Calculated properties

crystal & space group & system & theory & surface energy per unit area [J/m²] \\
\hline
NdNi2Ge2(100) surface & I4/mmm & 4.1 Å thick film & PET-OMat-S (machine-learned potential) & 1.22 \\
zirconium cobalt silicide ZrCoSi & P4/nmm & (100) slab, 5.6 Å thick film & DFT-r2SCAN & 2.49 \\